| compound | symmetry | system | theory | remark | formation enthalpy [eV] |
|---|---|---|---|---|---|
| Ru2IrCuAl4 | P4/mmm | neutral Ir-on-Ru antisite (site 1 of 2), 32-atom cell, from the pure elements | HSE06 hybrid DFT | doubtful: it includes the strain energy of another functional's geometry | -0.77 |
| Li2VF6 | P4_2/mnm | neutral Li self-interstitial, 36-atom host supercell, chemical potentials taken from the elemental phases | HSE06 hybrid DFT | doubtful: it includes the strain energy of another functional's geometry | -2.63 |
| CsAgSe4 | P2_12_12_1 | neutral vacancy on the Ag sublattice, 24-atom host supercell, chemical potentials taken from the elemental phases | SCAN | doubtful: it includes the strain energy of another functional's geometry | 1.04 |
| Yb3Pd4 | R-3 | neutral vacancy on the Pd sublattice (site 1 of 3), Pd-rich environment, 28 atoms per supercell | PET-OMat-S (machine-learned potential) | - | 1.64 |
| CaPtGa | P-6m2 | neutral Pt-on-Ga antisite, 36-atom host supercell, chemical potentials taken from the elemental phases | optB86b-vdW | doubtful: it includes the strain energy of another functional's geometry | 0.18 |
| RbVOBr4 | C2 | neutral H interstitial, 28-atom cell, from the pure elements | r2SCAN+D3(BJ) | - | -0.41 |
| LaTi2Ir2 | I4/mmm | neutral Ti self-interstitial, 25-atom host supercell, chemical potentials taken from the elemental phases | r2SCAN+SOC | doubtful: it includes the strain energy of another functional's geometry | 1.98 |
| BaSrNCl | R3m | neutral O in an interstitial position, 28-atom host supercell, chemical potentials taken from the elemental phases | HSE06 hybrid DFT | - | -2.57 |